VASP (PBEsol, Makov-Payne) predicts that a four-coordinate vacancy with one La neighbor in the polar phase of HfO2 at a relative chemical potential Δμ(O) of −4.15 eV (remark: Fermi level 2 eV below the conduction edge) has a formation energy of 1.97 eV.